DFT results

[r2SCAN meta-GGA] GaN [P63mc], ordered alloy with Sc on 1 of 2 Ga sites, wurtzite structure, neutral GaScN2 cell of symmetry P3m1, Sc fills whole (0001) planes, in tension along [0001], other stresses relaxed: Sc-N bond length (most elongated bond of this type) under a tensile strain of 0% = 2.142 Å, Sc-N bond length (most elongated bond of this type) under a tensile strain of 1% = 2.148 Å, Sc-N bond length (most elongated bond of this type) under a tensile strain of 2.5% = 2.159 Å, Sc-N bond length (most elongated bond of this type) under a tensile strain of 5% = 2.184 Å, Sc-N bond length (most elongated bond of this type) under a tensile strain of 7.5% = 2.217 Å, Sc-N bond length (most elongated bond of this type) under a tensile strain of 10% = 2.260 Å